Calculations on CoTeCl [C2/m, no. 12] with r2SCAN+rVV10 yield an average distance from the Co site to its 6 nearest neighbors of 2.437 Å.
Calculations on CoPSe4 [C2/m, no. 12] with r2SCAN+rVV10 yield an average distance from the Co site to its 6 nearest neighbors of 2.367 Å.
With PBEsol, we obtain for CoGeF4 [C2/c] an average distance from the Co site to its 6 nearest neighbors of 2.040 Å.
Calculations on KRbCd2Co2Cl12 [C2, no. 5] with r²SCAN yield an average distance from the Co site to its 6 nearest neighbors of 2.265 Å.